Calculated properties

BLYP predicts that Ag2CrO2 (P-3m1) has a magnetic moment per atom of 0.54 μB/atom.
AM05 predicts that CaVZnF6 (P312) ((0001)-plane biaxial strain: +3.6%) has a magnetic moment per atom of 0.33 μB/atom.